Simulation summary

Crystal & Space group & System & Theory & Result \\
\hline
monoclinic HfZr₅C₃N₃ & Cm & -2.4% biaxial strain in the (001) plane & PET-MAD-S 1.6 (machine-learned potential) & atomic volume 12.1 Å^3/atom \\
orthorhombic Ag₂ScSbSe₄ & Cmme & - & PET-MAD-S 1.6 (machine-learned potential) & isotropic shear modulus μ (Hill approximation) 21.71 GPa; E_VRH 58.74 GPa; ν (Hill average) 0.353; polycrystalline longitudinal sound velocity 3.898 km s⁻¹; polycrystalline shear wave velocity 1.857 km s⁻¹; Debye temperature derived from elastic moduli 218.6 K \\